DFT results

| Crystal | Symmetry | Case | Method | Nearest-neighbor Co-Se distance (charge state 0) [Å] | Magnitude of the Co displacement from its lattice site for defect charge 0 [Å] | Nearest-neighbor Co-Se distance (charge state -1) [Å] | Magnitude of the Co displacement from its lattice site for defect charge -1 [Å] | Nearest-neighbor Co-Se distance (charge state -2) [Å] | Magnitude of the Co displacement from its lattice site for defect charge -2 [Å] |
|---|---|---|---|---|---|---|---|---|---|
| cristobalite-like germanium diselenide | I-42d, No. 122 | cobalt substitutional on germanium | DFT-HSE06 | 2.33 | 0.20 | 2.34 | 0.01 | 2.41 | 0.00 |